Computed values

- TiPt3Si4 [Pm, No. 6]: DFT (PBEsol) calculated electronic band gap 0.0 eV